We ran optB86b-vdW on r²SCAN geometries on Si_Hf in HfN (hafnium mononitride) (Fm-3m) (remark: not checked against measurements) and found that its defect formation energy of dissolved Si, chemical potentials fixed by bulk Si and bulk Hf is 4.69 eV.
We ran rev-vdW-DF2 on a 2-atom cobalt nucleus on the clean monoclinic HfO2(-111) surface (most stable cluster geometry obtained, surface reaction not included) (remark: the same calculation in r2SCAN+rVV10 missed its lab check; rests on an intact structure that is metastable against reacting with the surface) and found that its energy released per atom when isolated adatoms aggregate into the cluster (positive if exothermic) is 0.93 eV and its dissociation energy for loss of one atom as an isolated adatom is 1.85 eV.